Calculated properties

r²SCAN+rVV10 predicts that lone bismuth atom on a free-standing one-layer 1T-SnS$_{2}$ membrane with two S vacancies, one in each face and as near each other as possible (activated state for permeation through the membrane) has a shortest bismuth–sulfur distance of 2.84 Å.